| formula | space group | case | method | remark | result |
|---|---|---|---|---|---|
| ilmenite-type ZnSnO3 | - | under uniaxial strain of +2.4% in the [0001] direction | WC | - | atomic volume 11.7 Å³/atom |
| AlBiO3 | C2/m | (001) biaxial strain, ε∥ = +2%, ε⊥ = 0 | GGA-PBEsol | without LO-TO splitting | highest Γ-point phonon frequency 620 cm⁻¹ |